Crystal	Space group	Case	Method	Remark	Result
intermetallic Ca4ZnAg	No. 97	-	HSE06	-	DOS within ~0.4 eV of E_F 0.644 states/eV per atom; frequency of the highest optical mode at Γ in the computed cell 170.7 cm^-1
magnesium lanthanum nickel silicide MgLaNiSi2	No. 119	-	r2SCAN	-	phonon-limited basal-plane resistivity at 300 K 16.89 micro-ohm cm; 300 K lattice-scattering resistivity along c 24.02 micro-ohm cm; electron-phonon coupling parameter 0.223; electronic MFP λ_e (T = 300 K) 11.81 nm
rhombohedral Sb	R-3m	-0.5% biaxial strain in the (11-20) plane	PBEsol+SOC	doubtful: the k-mesh, or the interpolation on it, may be too coarse	DOS within ~0.2 eV of E_F 0.072 states/eV per atom
NbZrCN	No. 160	-	PBEsol	-	intrinsic resistivity at 300 K 21.5 micro-ohm cm
Co2Al3	P-3m1	-	HSE06	-	lowest optical phonon frequency at Γ (imaginary shown as negative) 211.8 cm^-1
titanium niobium selenide Ti2NbSe6	No. 148	-	rVV10	-	enthalpy of formation -0.97 eV/atom
ZnGaNO	No. 29	-	AK13	-	average high-frequency dielectric constant 4.427; long-wavelength refractive index n_∞ averaged over polarisation directions 2.104
GaAl2P2Sb	No. 119	under 2 GPa pressure	PBEsol	-	calculated min. direct gap 0.981 eV
lead tin zinc sulfide PbSn2ZnS4	No. 8	+1.5% (100) biaxial strain	PBEsol	-	lowest optical phonon frequency at Γ (imaginary shown as negative) 46.49 cm^-1
ordered ZnS0.25Se0.75	No. 215	-	PBEsol	-	mean atomic volume 21.6 A^3/atom
intermetallic Rh3Zn5	No. 65	-	r2SCAN	-	crystal density 9.827 g/cm³; average nearest-neighbor distance 2.551 Å; cell length a 6.624 Å; unit cell dimension b 7.951 Å; c-axis lattice parameter 4.079 Å; mean distance between the Rh site and its first-shell neighbors 2.732 Å
Ti6CN5	R32	-	AM05	-	DOS within ~0.4 eV of E_F 0.761 states/eV per atom; spin polarization near E_F 10.06 %; maximum local spin moment 0.178 Bohr magnetons
Ag2Ga2SeTe3	C2	-	AM05	doubtful: it includes the strain energy of another functional's geometry	enthalpy of formation -0.28 eV/atom
rubidium sodium magnesium arsenide RbNaMg2As2	No. 99	-	HSE06	doubtful	hole conductivity effective mass (directional harmonic mean) 0.605 m0
GaAlB2N4	No. 6	-	PBEsol	-	v_L (polycrystal) 10.60 km s⁻¹; transverse wave speed c_T in a polycrystalline solid 6.275 km s⁻¹; Debye temperature (elastic) 1026 K
NiAu3	P4/mmm	-	WC	-	enthalpy of formation 0.04 eV/atom